Simulation summary

NbC (Fm3̄m, No. 225), manganese hopping between interstitial positions; RPBE on r2SCAN geometries; magnetic moment of the manganese atom in the minimum-energy configuration: 0.95 μB
Mo2C (Pbcn), interstitial Mn; PBEsol on r2SCAN geometries; Mn magnetic moment: 0 μB
V₂AlC (P6₃/mmc, No. 194), manganese hopping between interstitial positions; optB86b-vdW on r2SCAN geometries; transition-state manganese magnetic moment: 1.92 μB
CuAl₂ (I4/mcm, No. 140), interstitial H paired with Mn substituting for Cu, θ-type cell of 96 sites, r = 1.60 Å, 3 common host neighbours, 3 Al around H; DFT (r2SCAN) (remark: the functionals find different magnetic states); Mn magnetic moment: 2.30 μB; H magnetic moment: 0.02 μB
ScAl (Pm3̄m, No. 221), vacancy-assisted manganese migration, occupying the Al lattice site, associated with a missing Al atom; optB86b-vdW on r2SCAN geometries; magnetic moment of the manganese atom in the minimum-energy configuration: 0 μB